Calculated properties

| Crystal | Space group | System | Method | Average volume per atom [Å³ per atom] |
|---|---|---|---|---|
| tetragonal IrCoNiSi6 | No. 107 | - | PBE | 13.9 |
| tetragonal lead(IV) sulfide (PbS2) | No. 140 | +1% biaxial strain in the (100) plane | SevenNet-l3i5 (machine-learned potential) | 24.5 |
| AlB2N3 | Cm | -2.4% biaxial strain in the (001) plane | rev-vdW-DF2 | 8.8 |
| rhombohedral CdNiO2 | No. 166 | +2.4% biaxial strain in the (0001) plane | PBE+U | 11.8 |